{"formula": "CdSnGe2N4", "sg": "Cm", "xc": "LDA", "volume [Å³/atom]": 13.3}
{"formula": "In3GaTe2Se2", "sg": "C2", "xc": "PET-MAD-S 1.6 (machine-learned potential)", "E_form [eV atom⁻¹]": -0.48}
{"formula": "GeC", "sg": "R-3m", "case": "at 3 GPa", "xc": "GLLB-SC", "hole effective mass mh* harmonically averaged over directions [m_e]": 0.898}
{"formula": "Mo2WTa", "sg": "Cmm2", "xc": "MACE-MPA-0 (machine-learned potential)", "volume [Å³/atom]": 16.4}